Calculated properties

With r²SCAN, we obtain for C54 TiGe₂ (Fddd) (at 600 K) (remark: metallic, and in good metals electrons carry most of the heat; by r2SCAN, their part is 52 W/(m K) at 300 K; the lattice part leaves out scattering by electrons, so may be too high) a phonon thermal conductivity along the a axis of 3.6 W/mK, a κ_L,b of 3.4 W/mK and a lattice thermal conductivity along the c axis of 6.9 W/mK.

Calculations on BaFe₄O₇ (P6₃/m) (at 600 K) with r2SCAN+U yield a phonon thermal conductivity along the a axis of 2.4 W/mK, a κ_L,b of 2.4 W/mK and a lattice thermal conductivity along the c axis of 2.1 W/mK.

With r2SCAN+U, we obtain for Dy₂NiMnO₆ double perovskite (at 300 K) a lattice component of thermal conductivity (κ_l) of 7.3 W/mK, a k_L (no isotope scattering) of 7.3 W/mK, a κ_L at 100 nm grain size of 4.3 W/mK, a lattice thermal diffusivity of 2.4 mm²/s, a constant-volume volumetric heat capacity ρc_v of 2.97 MJ/(m³ K) and a heat-capacity-weighted anharmonic linewidth-to-frequency ratio in percent of 1.7.

Calculations on calcite-type FeBO₃ (at 600 K) with r2SCAN+U yield a lattice component of thermal conductivity (κ_l) of 8.0 W/mK, a k_L (no isotope scattering) of 8.2 W/mK, a κ_L at 100 nm grain size of 6.4 W/mK, a lattice thermal diffusivity of 2.1 mm²/s, a constant-volume volumetric heat capacity ρc_v of 3.89 MJ/(m³ K) and a heat-capacity-weighted anharmonic linewidth-to-frequency ratio in percent of 2.3.